Formula & Theory & Remark & Result \\
\hline
gas-phase oxidative addition IrCp + CH3CH2I → Ir(C2H5)CpI & r²SCAN-D4//ωB97X-D3(BJ) & the same calculation in ωB97M-V missed its lab check on transition metals' reaction enthalpies; strong spin-orbit coupling is left out & enthalpy of reaction at 298 K -386.5 kJ/mol \\
surface reaction CF2C(O)CC(CF3)O* → CF3C(O)CC(CF)O* + F* over θ-CuAl2(101) (Al/Cu termination) & harmonic transition-state theory on r²SCAN+rVV10//rev-vdW-DF2 & the same calculation in rev-vdW-DF2 missed its lab check on barriers; the surface itself rearranges & log10 of the forward rate coefficient in s⁻¹ at 200 °C 7.8; log10 of the forward rate coefficient in s⁻¹ at 300 °C 8.7; log10 of the forward rate coefficient in s⁻¹ at 400 °C 9.3; log10 of the site-normalized backward rate constant in s⁻¹ at unit coverages, 300 °C -4.5 \\